hybrid DFT (HSE06) run on BaGeSi₅N₈ [No. 31] finished: magnetization M = 0.0 Bohr magnetons per atom
DFT (r2SCAN) run on K₄Ba₁₀CuNb₁₅O₅₀ [No. 10] finished: magnetization M = 0.0 Bohr magnetons per atom